Simulation summary

Compound  System  Method  Remark  Energy relative to the bulk rutile (P42/mnm) phase and free HF and H2O at 0 K [meV per cation]  Energy of the crystal that it was cut from relative to the bulk rutile (P42/mnm) phase [meV per cation]
unsupported (101) thin film of I41/amd anatase TiO2 with a thickness of 4 metal-atom layers  2×1 cell, with 1 × (O replaced by 2 F) on each face per 39 Å² cell  LDA on r²SCAN+rVV10 geometries  not checked against measurements; these methods wrongly put other TiO2 phases below rutile  8.6  -35.8